Computed values

| compound | space group | case | theory | remark | result |
|---|---|---|---|---|---|
| B20 PtAl | P213 | Co substituting for Pt, 1 in 32 | r2SCAN meta-GGA | doubtful | N(E) within ~0.4 eV of EF 0.233 states/eV per atom |
| NbW3Mo2 | #123 | - | DFT (PBEsol) | - | N(E) within ~0.4 eV of EF 0.481 states/eV per atom |
| palladium monosulfide(1 0 1) slab | #131 | 15.1 Å thin film | HSE06 hybrid DFT | - | valence band maximum below the vacuum level 6.16 eV |
| ScCoSn4 | #69 | Zn incorporated on the Co sublattice, 1/4 substitution | r²SCAN+rVV10 | doubtful | substitution energy 0.88 eV |
| Bi4SeS2 | #12 | - | rev-vdW-DF2 | - | N(E) within ~0.4 eV of EF 0.210 states/eV per atom; alloy formation enthalpy from the R-3m parent compounds Bi4Se3 and Bi4S3 11.13 meV/atom |
| Ta3W2Mo | - | (100) film, ~8 Å thick, indexed on the ordered crystal's axes, outermost W replaced by Co | r2SCAN meta-GGA | - | magnetization M 0.10 μ_B/atom |
| La7YHf6 | #38 | - | DFT (PBEsol) | - | calculated E_gap 0.00 eV |
| MgAu4CuAl2(10-10) slab | #166 | 3.9 Å thin film | DFT (PBEsol) | - | calculated E_gap 0.00 eV |
| InAuZrTe3 | #63 | - | DFT (PBEsol) | - | elastic-constant Debye temperature TD 174.2 K |
| IrGe4 | P3121 | Cd substituting for Ge (site 2 of 3), 1 in 24 | AM05 | doubtful: it includes the strain energy of another functional's geometry | substitution energy 1.02 eV |
| SrPt2In3(1 1 0) slab | #63 | 6.7 Å thin film | r²SCAN+SOC | - | calculated E_gap 0.00 eV |
| MnNi2Ga3(1 1 0) slab | #123 | 5.8 Å thin film | PET-OMat-S (machine-learned potential) | - | γ_surf 1.18 J/m2 |
| MgY2Rh3(10-10) slab | #164 | 4.0 Å thin film | r²SCAN+SOC | doubtful | N(E) within ~0.2 eV of EF 0.511 states/eV per atom |
| Ruddlesden-Popper Ba2ZrO4(1 0 0) slab | - | 4.2 Å thin film | r2SCAN meta-GGA | - | EA 0.72 eV |
| Y2CI2 | #166 | neutral Y monovacancy, 35-atom supercell | r²SCAN+D3(BJ) | doubtful | highest spin magnetic moment among all atomic sites 0.606 Bohr magnetons |
| In2NP | P3m1 | C substituting for P (site 1 of 2), 1 in 8 | DFT (PBEsol) | doubtful | substitution energy 2.30 eV |